First-principles data

reaction Ni(CH2CHCH2)Cp(g) + 3 SiH2I2(g) → NiSi2(s) + CpH(g) + CH3CHCH2(g) + SiI2(g) + 4 HI(g)
functional: CCSD(T) with measured sublimation enthalpies and rev-vdW-DF2's formation energy of the solid
reaction enthalpy at 298 K: 1.91 eV

bare (-111) surface of monoclinic HfO2, C atom (bonded to 2 H, N and C; one of 3 alike) of intact adsorbed Hf(NEtMe)4, at a coverage of 0.76/nm²
functional: PBEsol ΔSCF on r2SCAN+rVV10 geometries
remark: its lab check passed, but had no case like this
core-level C 1s binding energy (from the vacuum level of the adsorbate-free surface, calibrated to one measured line): 290.54 eV

AlAs in F-43m, tensile loading in the [100] direction, uniaxial stress state
functional: DFT-r2SCAN
lowest phonon frequency (over a small supercell's wavevectors without the translations, negative if imaginary, at 30% tensile strain): 1.87 THz

7 at.% F-doped silica glass (SiOF) modeled as Si36F8O68, one NH3 molecule, lowest-energy site in one cell, centered 2.38 Å from the nearest atom of the pristine glass, shortest contact N–Si 1.99 Å
functional: r2SCAN on r2SCAN+rVV10 geometries
remark: not checked against measurements; the glass is a bond-switching model
solution energy (from the free gas, negative if bound): -0.44 eV

D88 Ti5Si3
functional: RPBE
remark: not checked against measurements
product ρλ of resistivity and mean free path (constant mean free path, along a): 27.1 ×10⁻¹⁶ Ω m²
product ρλ of resistivity and mean free path (constant mean free path, along c): 16.6 ×10⁻¹⁶ Ω m²
product ρλ of resistivity and mean free path (constant mean free path, averaged over directions): 22.4 ×10⁻¹⁶ Ω m²

post-reaction complex for the gas-phase ligand metathesis InF3 + AlI3 → InF2I + AlFI2, singlet state
functional: ωB97X-D3(BJ)
entropy at 298 K and 1 bar relative to the separated reactants: -158.1 J/(mol K)
In-I distance (additional bond between the two reactants): 2.71 Å
In-I Mayer bond order (additional bond between the two reactants): 0.69
F-Al distance (additional bond between the two reactants): 1.74 Å
F-Al Mayer bond order (additional bond between the two reactants): 0.77
total Hirshfeld charge on the first reactant's atoms: -0.28 e

reaction cyclo[C(CF3)CHC(CF3)OSiO]* → SiOC(CF3)(CHC(CF3)(O))* on Rh(211)
functional: optB88-vdW//rev-vdW-DF2
remark: not checked against measurements
reaction energy (each species adsorbed separately): 0.12 eV

one added water molecule (whole or as two hydroxyls) in amorphous In-Zn oxide (In:Zn = 2:1), at a site beside a void where it rests at charge 0 as two hydroxyls, with O bonded to In at 2.20 Å, In at 2.31 Å, In at 2.40 Å, and O bonded to Zn at 2.02 Å, In at 2.26 Å
functional: DFT-HSE06
remark: a learned potential made the glass; not checked against measurements, and a related check on crystals missed; one site in one model
energy as two hydroxyls less that as the whole molecule: -0.32 eV

InP (F-43m) with C on 3.7% of the In sites (7.3×10²⁰ cm⁻³), periodic array of neutral dopants, at the undoped r2SCAN+rVV10 lattice, site symmetry 3m, no spin-orbit coupling
functional: TASK on r2SCAN geometries
remark: not checked against measurements
calculated band gap of the undoped host: 1.835 eV

free-standing α-Al2O3(01-12) slab (corundum, R-3c) with 8 cation layers, indexed with a = 4.8 Å, b = 4.8 Å, c = 13.0 Å, coverage of 1 H2O per 24 Å² on each surface
functional: PBEsol on r2SCAN+rVV10 geometries
remark: not checked against measurements
energy relative to the bulk α (corundum, R-3c) phase and free H2O at 0 K: 144.7 meV per cation

GaF3(01-12), fivefold site, reaction Ga* + 3 F* + HCOOH(g) → Ga vacancy + GaF2(HCOO)(g) + HF(g) at a top Ga atom (originally bonded to 5 F), surface area of 2.01 nm² per cell
functional: ωB97M-V//r2SCAN+rVV10
remark: r2SCAN+rVV10 missed its lab check on which materials etch
overall reaction energy per atom removed: 4.10 eV

amorphous oxide of Ga and Zn in the atomic ratio 1:5, O atom (neighbours Zn at 1.92 Å (which has 4 O), Zn at 1.97 Å (4 O), Ga at 1.99 Å (5 O), Zn at 2.08 Å (4 O)), non-defective cell, melt-quench realization 1
functional: DFT-r2SCAN
remark: not checked against measurements; a learned potential made the glass
initial-state O 1s binding-energy shift (relative to its element's mean in the defect-free film): -0.09 eV